{"compound": "Pt2Sn2MoWS12", "space_group": "C2", "method": "HSE06", "remark": "doubtful: it includes the strain energy of another functional's geometry", "ΔH_mix relative to PtSnMoS₆ (P312) and PtSnWS₆ (P312) [meV/atom]": -1.063}